First-principles data

DFT (PBEsol) run on O₅TaV [Pm] (remark: doubtful) finished: electron band mass = 1.14 m_e
DFT (PBE) run on AlLu₂O₆Sc [R3] finished: electron band mass = 0.72 m_e